crystal, space group, expt., functional, remark, result
tetragonal GdSeF, P4/nmm, -, DFT (PBE), -, net spin moment 0.00 Bohr magnetons per atom
tetragonal Be8Ni, I4/mmm, -, r2SCAN meta-GGA, -, calculated energy gap 0.00 eV
hexagonal MnSr3N3H, P6_3/m, -, r2SCAN meta-GGA, the magnetic order is undecided, maximum local magnetic moment 0.89 μ_B; volume magnetization μ_0M 0.09 T; magnitude of the spin polarisation P at the Fermi energy 100 %; energy change from FM to the most stable non-FM ordering 3 meV per magnetic atom
trigonal BiPb3Cs3Sb2, P3m1, -, HSE06 with spin-orbit coupling, -, HSE06 direct–fundamental gap difference including SOC 0.00 eV; HSE06 band gap reduction due to spin-orbit coupling 0.52 eV
hexagonal Ir3MgNp2, P6_3/mmc, -, r2SCAN meta-GGA, -, average volume per atom 18.3 Å³/atom
Cs3Au3Sb2, R-3m, -, "r²SCAN, of the electrons alone, at long wavelengths", -, refr. index 2.641; linear birefringence 0.254
rhombohedral ReP2O7, R-3, -, HSE06 hybrid DFT, -, calculated smallest direct gap 3.44 eV
cubic Co2SiO4, Fd-3m, "Co2SiO4 (Pnma): ordered moment 3.9 μB (for Co, 4.2 K, Co1 (4a) site, neutron diffraction)", r²SCAN+U+rVV10, -, maximum local magnetic moment 2.62 μ_B; volume magnetization μ_0M 1.04 T
Rb2NiSb2, Cmcm, -, r²SCAN with spin-orbit coupling, -, r2SCAN spin splitting at the valence band maximum 0.000 meV; valence-band-edge Rashba constant calculated with r²SCAN 0.00 eV Å; r2SCAN spin splitting at the conduction band minimum 0.000 meV; Rashba parameter at the conduction band minimum (r2SCAN) 0.00 eV Å; r2SCAN VBM valley splitting 0.000 meV
orthorhombic VCrMnO4, Imma, -, r²SCAN+U, -, ΔE_f -2.37 eV atom⁻¹
KCr2O4, Pmmn, -, r²SCAN+rVV10, -, ΔE_f -2.30 eV atom⁻¹
hexagonal PbMn4Sb3, P6_3/mmc, -, r2SCAN meta-GGA, -, average volume per atom 22.0 Å³/atom
trigonal Be3RuMn2, P-3m1, -, r2SCAN meta-GGA, -, average volume per atom 10.6 Å³/atom
triclinic K2GeSe3, P-1, -, G₀W₀@r²SCAN (with r²SCAN's spin-orbit coupling added), -, calculated lowest direct energy gap at the G0W0 level including spin–orbit interaction 3.53 eV; calculated G₀W₀+SOC gap difference E_g(direct) − E_g(fundamental) 0.06 eV
ZnAl2Te4, I-4, -, HSEsol, -, ΔE_f -0.58 eV atom⁻¹
orthorhombic BeCoAs, Pnma, -, r2SCAN meta-GGA, -, maximum local magnetic moment 0.80 μ_B; volume magnetization μ_0M 0.25 T; magnitude of the spin polarisation P at the Fermi energy 8 %; energy change from FM to the most stable non-FM ordering 8.1 meV per magnetic atom